First-principles data

compound	symmetry	system	method	remark	result
orthorhombic AsSSm	Pnma	-	r2SCAN	metallic, and in good metals electrons carry most of the heat	Pugh's ductility index (B/G) 1.50; longitudinal wave velocity 5.00 km s⁻¹; vt 2.97 km s⁻¹; vm 3.29 km s⁻¹; characteristic Debye temperature Θ 350 K; minimal lattice thermal conductivity (k_min) 0.78 W m-1 K-1
tetragonal Sr-Au-Sn-Bi compound Sr2Au3Sn4Bi	P-4m2	-	r2SCAN	-	mean atoms-in-molecules (AIM) basin volume for Sr 21.6 Å³; mean atoms-in-molecules (AIM) basin volume for Au 30.1 Å³; mean atoms-in-molecules (AIM) basin volume for Sn 26.7 Å³; mean atoms-in-molecules (AIM) basin volume for Bi 31.4 Å³
BiMnSe2I	C2/m	-	HSE06	-	calculated Eg 2.09 eV
rhombohedral silver neptunium iodide (Ag3NpI8)	R-3m	237Np Mössbauer spectrum	r2SCAN+rVV10	-	chemical isomer shift of neptunium with respect to NpAl2 2 mm/s
monoclinic magnesium manganese scandium sulfide (MgMnScS4)	C2/c	-	r2SCAN	-	largest on-site spin moment (sphere-integrated) 3.69 Bohr magnetons; splitting between spin-up and spin-down bands averaged over the top 1 eV of filled states 0.036 eV; avg. spin splitting (CBM to CBM + 1 eV) 0.052 eV; relative energy of the lowest-lying non-altermagnetic spin structure (lowest altermagnet taken as zero) 5.7 meV per magnetic atom
Sr4CoMn2O9	P1	-	r2SCAN+U	-	Co 3d PDOS per atom integrated over occupied states 7.2; mean energy of the filled cobalt 3d states measured from the valence band edge -2.76 eV; Mn 3d PDOS per atom integrated over occupied states 4.8; mean energy of the filled manganese 3d states measured from the valence band edge -3.95 eV; O 2p PDOS per atom integrated over occupied states 5.2; mean energy of the filled oxygen 2p states measured from the valence band edge -2.45 eV
monoclinic strontium beryllium fluoride (SrBe2F6)	C2/c	-	r2SCAN	-	hole effective mass along c 2.2 m0; effective hole mass mh along the reciprocal axis a* 44 m0; mh* along b 45 m0
trigonal strontium yttrium indium chloride (SrYInCl6)	P-31c	-	r2SCAN+rVV10	-	mn* parallel to the (001) plane 2.4 m0; me* along c 1.1 m0